Simulation summary

| Crystal | System | Theory | Wiberg bond index (WBI) for the Si-Br bond to the departing group | IAO net charge q(Si) of the central atom [e] | Partial charge on the leaving bromine from intrinsic atomic orbital analysis [e] | Wiberg bond index (WBI) for the new Si-O bond |
|---|---|---|---|---|---|---|
| the intermediate in the aqueous cleavage of the Si-Br bond of SiH2(SiH3)-Br (a cluster model of silicon after a halogen's etch) by acid hydrolysis with H3O⁺ | 3 further explicit waters, etchant at 1 mol/L, associative path; at this point: adduct | ωB97M-V/SMD//B3LYP-D4 | 0.47 | 0.64 | -0.56 | 0.36 |